We ran rVV10 on tetragonal Pb2SSe (P4/nmm, tetragonal) (+1.5% shear strain between [100] and [001]) and found that its average nearest-neighbor distance is 3.019 Å, its shortest S–neighbor distance in the first coordination shell is 2.988 Å and its maximum distance from S to its first-shell neighbors is 3.075 Å.
We ran SevenNet-l3i5 (machine-learned potential) on tetragonal CuZnO2 (copper zinc oxide) (P-4m2, tetragonal) and found that its heat of formation is -0.86 eV/atom.
When monoclinic Ga3Al4PAs6 (Cm, monoclinic) (+2% biaxial strain in the (100) plane) is calculated with HSE06@PBE, the calculated minimum vertical band gap is 1.519 eV.
When Li2HgSiTe4 (I-42m) is calculated with DFT-r2SCAN, the CBM effective mass is 0.15 m0.